{"formula": "(101) Ti4WMn5 surface", "sg": "P4/mmm", "case": "11.6 Å thin film", "xc": "GGA-PBEsol", "E_vac − EF [eV]": 3.80}
{"formula": "SrAg5Se4", "sg": "Immm", "xc": "GGA-PBEsol", "near-Fermi-level density of states (DOS, window half-width ≈ 0.4 eV) [states/eV per atom]": 0.400}
{"formula": "TaNiGa", "sg": "P-6m2", "case": "(11-20) surface, 4.1 Å film", "xc": "r²SCAN", "near-Fermi-level density of states (DOS, window half-width ≈ 0.2 eV) [states/eV per atom]": 0.850}
{"formula": "BeAg2SiS4", "sg": "I-4", "case": "point defect Sn_Si, 1 out of 5", "xc": "HSE", "calculated widest gap in the density of states around EF [eV]": 2.942, "calculated gap between the highest occupied and lowest unoccupied levels [eV]": 2.942}
{"formula": "HfNi6Sb", "sg": "P4/mmm", "xc": "r²SCAN", "calculated energy band gap [eV]": 0.00}
{"formula": "FeCo2Ni", "sg": "R3m", "xc": "HSE", "near-Fermi-level density of states (DOS, window half-width ≈ 0.2 eV) [states/eV per atom]": 0.425, "spin polarization near the Fermi level [%]": -52.46, "largest local magnetic moment (spin contribution) [μB]": 3.113}
{"formula": "SrAuZn11", "sg": "P-1", "case": "neutral point defect V_Zn (next to 10 Zn), cell size N_atoms = 26", "xc": "HSE", "near-Fermi-level density of states (DOS, window half-width ≈ 0.4 eV) [states/eV per atom]": 0.291}
{"formula": "(001) orthorhombic YPdAl surface", "case": "7.7 Å thin film", "xc": "HSE", "remark": "doubtful: it includes the strain energy of another functional's geometry", "γ_surf [J m⁻²]": 1.52}
{"formula": "Mg4RhPd2Au", "sg": "R-3m", "case": "neutral point defect V_Au, relative to the pure elements, supercell of 32 atoms", "xc": "r²SCAN", "formation energy [eV]": 1.39}
{"formula": "Hf2TiVTe8", "sg": "C2/m", "xc": "rev-vdW-DF2", "V/N [Å³ per atom]": 27.7}
{"formula": "Fe10GaAl5", "sg": "C2", "case": "neutral point defect Al_Fe (14-fold site), cell size N_atoms = 32", "xc": "GGA-PBEsol", "near-Fermi-level density of states (DOS, window half-width ≈ 0.4 eV) [states/eV per atom]": 0.765, "spin polarization near the Fermi level [%]": -38.80, "net spin magnetic moment per cell [μB]": 35.05, "largest local magnetic moment (spin contribution) [μB]": 2.388}
{"formula": "Ba2MgAl3Ge4", "sg": "P-4m2", "case": "neutral Al vacancy (4-fold site), 30-atom cell", "xc": "r²SCAN", "mean outward NN displacement Δr around the defect [Å]": 0.183, "largest displacement of a host atom [Å]": 0.205}
{"formula": "PtCuAl", "case": "(110) surface slab, ca. 8 Å thick, outermost copper exchanged for cobalt", "xc": "HISS", "magnetization M [μ_B/atom]": 0.41}
{"formula": "(100) FePtCu surface", "sg": "Imm2", "case": "6.7 Å thin film", "xc": "HSE", "magnetization M [μ_B/atom]": 1.26}
{"formula": "(110) Ca5S4Se surface", "sg": "C2/m", "case": "7.6 Å thin film", "xc": "DFT-LDA", "remark": "doubtful: it includes the strain energy of another functional's geometry", "γ_surf [J m⁻²]": 1.15}
{"formula": "In4Sn4BiSb3", "sg": "P-43m", "xc": "GGA-PBEsol", "V/N [Å³ per atom]": 31.5}
{"formula": "(10-10) Mn6Ge2P surface", "sg": "P-62m", "case": "21.9 Å thin film", "xc": "HSEsol", "calculated energy band gap [eV]": 0.00}
{"formula": "PtNi4CuAl4", "sg": "Amm2", "xc": "HSE", "calculated energy band gap [eV]": 0.00}
{"formula": "BaMgAu2Ga", "sg": "I-4m2", "case": "point defect In_Au, 1 out of 10", "xc": "optB86b-vdW", "near-Fermi-level density of states (DOS, window half-width ≈ 0.4 eV) [states/eV per atom]": 0.544}
{"formula": "TiTaNiAl5", "sg": "P4/mmm", "case": "point defect Cd_Al (next to 8 Al and 4 Ta), 1 out of 20", "xc": "r²SCAN", "remark": "doubtful", "net spin magnetic moment per cell [μB]": 6.013}
{"formula": "LaIr2GeSi", "sg": "I4mm", "xc": "vdW-DF3-opt2", "near-Fermi-level density of states (DOS, window half-width ≈ 0.2 eV) [states/eV per atom]": 0.372}
{"formula": "BaPtGa3", "case": "(100) surface slab, ca. 11 Å thick, outermost gallium exchanged for aluminum", "xc": "HSE", "E_vac − EF [eV]": 3.63}
{"formula": "Zr4TiZn", "sg": "P4/mmm", "xc": "WC", "remark": "doubtful: it includes the strain energy of another functional's geometry", "formation energy from the elements [eV/atom]": -0.04}
{"formula": "CrPdAu2", "sg": "P4/mmm", "case": "neutral point defect Au_Pd, cell size N_atoms = 32", "xc": "r²SCAN", "mean outward NN displacement Δr around the defect [Å]": 0.022, "largest displacement of a host atom [Å]": 0.023}